Computed values

* α-quartz SiO2 [P3_221, #154], Si-site Cd, charge +2, spin 2, about C2 symmetry, nucleus: Si with 4 O at 1.58 to 1.68 Å, 1.68 Å from the atom with the most spin, mean of 4 alike: DD-PBE0 on HSE06 geometries (remark: a lower, rearranged state exists; the ground state is unsure) ∫(ρ↑ − ρ↓) dV over the atom's Voronoi cell -0.011 electrons
* TaN [P-62m, #189], Ta-site Ag, most stable of the symmetry-inequivalent sites, chemical-potential limits from the pure elements or the onset of spontaneous vacancies, other compounds neglected: optB86b-vdW on r²SCAN geometries (remark: not checked against measurements; may not be converged with the cell's size) heat of solution of bulk silver at the Ta-rich limit 4.45 eV, heat of solution of bulk silver at the N-rich limit 1.77 eV
* amorphous HfO2 between TiN(001) electrodes, Hf atom (bonded to 4 O at 1.91 to 2.59 Å and 1 N at 2.03 Å; 1.9 Å from the defect's centre; 3.4 Å into the amorphous HfO2 from the electrode's outer plane) at an O vacancy (2.2 Å into the amorphous HfO2 from the electrode's outer plane) in a stack: r²SCAN (remark: one small model of the interface; the stack has a lower, rebuilt form; includes a wider rearrangement of the stack; atoms move off their sites) ground-state QTAIM charge of Hf 2.58 e, electron gain Δn at the core-hole site (bands within ~1 eV of EF) 0.55
* bare Cu(110), ordered monolayer of the phosphonic acid C10H6F17O3P (R-PO(OH)2 → RPO3H* + ½ H2, R = 1H,1H,2H,2H-perfluorodecyl), 3.19 molecules per nm², 2 per cell: BEEF-vdW on rev-vdW-DF2 geometries (remark: not checked against measurements; a thicker slab binds a little more weakly) average reaction energy per adsorbate (uncoated surface and gas as reference, negative = favourable) -2.31 eV
* the reaction (CH3)2NNH2* → CH3N(CH2)NH2* + H* on Rh(111) precovered with 6.0 Cl per nm², 1.01 nm² cell: RPBE//rev-vdW-DF2 (remark: any barrier to entering the layer is left out) energy of the activated complex relative to the reactant in the gas phase 0.84 eV
* reaction CH2C* → CH2* + C* on Al-terminated D023-ZrAl3(110): rev-vdW-DF2 (remark: not checked against measurements) reaction energy with each species adsorbed separately 0.14 eV
* reaction Ru(dmpd)2* + H* → Ru(dmpd)* + Hdmpd* on Ru(0001) precovered with 5.0 H per nm², 1.59 nm² cell, Hdmpd: 2,4-dimethyl-1,3-pentadiene, dmpd: 2,4-dimethylpentadienyl: r²SCAN+rVV10//rev-vdW-DF2 (remark: the same calculation in rev-vdW-DF2 missed its lab check on clean surfaces' barriers; the search may have missed a lower arrangement of the layer; the clean surface's value is doubtful; the clean surface was searched harder than the layer; only an estimate, as no saddle converged; the clean surface's cell may differ in width) coverage-induced shift of the transition-state energy from its clean-surface value, both relative to the gas phase 0.28 eV
* O vacancy in the vicinity of the a-HfO2/a-La2O3 interface, d = 5.7 Å from interface 1 into a-La2O3, local coordination 4 × La: HSE (remark: one site in one model; the defect moves or rebonds away from this site) total spin moment in charge state +2 0.00 μ_B, shortest La···La separation across the vacancy, charge state +2 3.53 Å
* OH adsorbed on Mo(110) precovered with 1.8 CH2CHCHCH2 per nm², 1.12 nm² cell: rev-vdW-DF2 (remark: this method missed its lab check on clean surfaces; the layer has a lower arrangement that the search missed) E_f (vs. H2O(g), H2(g)) -1.32 eV, shift in adsorption energy vs. the clean surface (positive if weaker) 0.10 eV
* amorphous InGaZnO4 with 6.9 OH/nm², band of the O-H stretch of hydrogen-bonded OH bonded to Al and In (one mode per cell) at the reacting site before the step O-AlCl2* + H2O → O-AlCl(OH)* + HCl (earlier: AlCl3 monomer binds at O-H and loses Cl as HCl), 1.2 nm² per periodic cell: r²SCAN+rVV10 (remark: not checked against measurements; one small patch, and a learned potential made the glass) IR band intensity per simulation cell (electric field along the surface normal) 210 km/mol
* 4H-SiC [P6_3mc, #186], complex of Si-site P and C-site Cl, 4H polytype, charge +1, spin 1/2, on the hexagonal site of C and the hexagonal site of Si, about Cs symmetry, nucleus: C with 4 Si at 1.83 to 1.90 Å, 1.83 Å from the atom with the most spin: DD-PBE0 on HSE06 geometries ¹³C Fermi contact term a 26.7 MHz, b(¹³C) (where A∥ = a + 2b) 1.42 MHz, ∫(ρ↑ − ρ↓) dV over the atom's Voronoi cell 0.028 electrons
* excess Au atom in non-crystalline TiB2, inserted into the largest voids, then relaxed, average over sites: RPBE on r²SCAN geometries (remark: not checked against measurements; a learned potential made the glass; the glass settled further at some sites) insertion energy relative to bulk Au 0.93 eV
* amorphous In-Ga mixed oxide with a molar In-to-Ga ratio of 1:5, O atom (of a hydroxyl; neighbours Ga at 1.90 Å (which has 4 O), Ga at 2.06 Å (5 O); H at 0.977 Å; 0.98 Å from the defect) at interstitial H (charge +1; as a hydroxyl; nearest metals Ga at 2.4 Å, Ga at 2.6 Å, Ga at 2.9 Å, Ga at 2.9 Å and In at 3.1 Å): LAK on r²SCAN geometries (remark: such values missed their lab check; a learned potential made the glass; includes a lasting rearrangement of the glass) C_Q(¹⁷O) 6.31 MHz, electric field gradient asymmetry parameter 0.66
* cubic Sc2O3 [Ia-3, #206], Sc-site Be, substitutional on Wyckoff letter d (multiplicity 24), surrounded by 6 oxygen atoms averaging 2.12 Å away: r²SCAN nearest-neighbour distance dNN of Be (neighbour: O), charge 0 1.58 Å, Be displacement from the ideal lattice site, charge state 0 0.80 Å
* the gas-phase ligand exchange WH2F4 + AlH3 → WH3F3 + AlH2F: CCSD(T)//ωB97X-D3(BJ) (remark: not checked against measurements) ΔHr(T = 298 K) -114.9 kJ mol⁻¹
* bare Si0.5Ge0.5(100), with buckled dimers (p(2×2)), Cl atom (bonded to Ta, and to Si of the surface) of intact adsorbed TaCl5, coverage 0.82 per nm²: r²SCAN+rVV10 (remark: one random arrangement of the alloy; partly dissociated, with a bond stretched by over 18%) internuclear distance of the chlorine-tantalum bond 2.84 Å, Cl(adsorbate)-Si(surface) bond distance 2.19 Å, vertical position with respect to the top non-H surface atom prior to adsorption 1.6 Å
* baddeleyite-type HfO2, complex of Hf-site Sn and Hf-site Si, charge +1, spin 1/2, about C1 symmetry, nucleus: Hf with 7 O at 2.02 to 2.31 Å, 2.14 Å from the atom with the most spin: PBEsol on HSE06 geometries (remark: the isotropic part lacks core polarization) Hf-177 isotropic HFCC -12.3 MHz, dipolar ¹⁷⁷Hf hyperfine coupling constant T (A∥ = a_iso + 2T) -0.16 MHz
* β-Si3N4, complex of N-site C and Si-site Al, lowest-energy structure taken separately for each charge: HSE (remark: not checked against measurements) algebraically smallest eigenvalue of Pij, the elastic dipole tensor, in the 0 charge state (positive if the crystal expands) -4.5 eV, intermediate eigenvalue of the elastic dipole tensor in charge state 0 (positive for lattice expansion) 12.7 eV, largest principal value of the elastic dipole tensor in charge state 0 (positive for lattice expansion) 15.9 eV
* short-circuited Au/PbTiO3/Au heterostructure (tetragonal P4mm film, all layers (001)-oriented), 17 cation layers, TiO2-terminated, fcc Au electrodes clamped to the film's in-plane lattice, abrupt interfaces, single-domain state: r²SCAN+rVV10 (remark: the same calculation in HSE06 missed its lab check; the electrode is strained by up to 5.7%; sensitive to the k-mesh; a band edge is near the Fermi level in r2SCAN+rVV10, so carriers may spill into the film) electron injection barrier at the electrode from which the polarization points away 1.17 eV, electron barrier Φe at the interface with positive bound polarization charge 0.27 eV, p-type SBH (polarization away from the interface) 0.83 eV, depth of the valence-band maximum below the electrode Fermi level (P toward the interface) 1.73 eV
* MoF6 adsorbed on Si-terminated Mo3Si(110) precovered with 7.4 Cl per nm², slab cell with a surface area of 1.35 nm²: rev-vdW-DF2 (remark: the layer rearranges into a higher form than its reference, and a lower one may exist) smallest bond length between F of the adsorbate and Mo of the surface 2.11 Å, smallest bond length between F of the adsorbate and Si of the surface 1.75 Å, longest molybdenum-fluorine bond length in the adsorbate 2.19 Å
* W [Im-3m, #229], ordered substitutional alloy with Sb occupying 1/16 of the W sites, neutral W15Sb supercell, space group Pm-3m, uniaxial tension along [100], transverse stresses relaxed: r²SCAN lateral strain ε_lat parallel to [010] at 15% axial extension -4.8 %, lateral strain ε_lat parallel to [010] at 17.5% axial extension -5.7 %
* the gas-phase ion-pair formation e⁻ + MgH(NEt2) → Mg(NEt2)⁺ (rearranged) + H⁻ + e⁻: ωB97M-V//ωB97X-D3(BJ) (remark: not checked against measurements) minimum energy thermochemically required for the reaction at 0 K 8.84 eV
* single Zn atom adsorbed on clean NiAl(110): RPBE (remark: the same calculation in r2SCAN+rVV10 missed its lab check on metal adatoms) atomic adsorption energy with respect to the isolated atom (negative means binding) -0.665 eV
* gas-phase protolysis Cu(hfac)(vtms) + CH3OH → Cu(CH3O)(vtms) + Hhfac, Hhfac: hexafluoroacetylacetone (enol), hfac: hexafluoroacetylacetonate, vtms: vinyltrimethylsilane, SiC5H12: collision-limit rate theory on ωB97M-V//ωB97X-D3(BJ) (remark: this method missed its lab check on rates; no saddle was found, and the real rate may be far lower) upper bound on log10(k∞/cm³ molecule⁻¹ s⁻¹) at 100 °C -27.7, upper bound on log10(k∞/cm³ molecule⁻¹ s⁻¹) at 200 °C -23.4, upper bound on log10(k∞/cm³ molecule⁻¹ s⁻¹) at 300 °C -20.7, upper bound on log10(k∞/cm³ molecule⁻¹ s⁻¹) at 400 °C -18.7